crystal; method; remark; dTS(Nb-N), breaking bond [Å]; transition-state N–H distance for the bond being formed [Å]; imaginary frequency of the transition state (magnitude, rigid slab) [1/cm]; net QTAIM charge on the adsorbate in the transition state [e]; zero-point vibrational energy correction to the forward reaction barrier [eV]
reaction Nb(N(CH3)2)5* + H* → Nb(N(CH3)2)4* + HN(CH3)2* on Si-terminated NbSi2(10-12); rev-vdW-DF2; "the saddle is only one stage's, and another may be higher; DFT didn't follow the whole path"; 2.19; 1.65; 374; -0.10; -0.01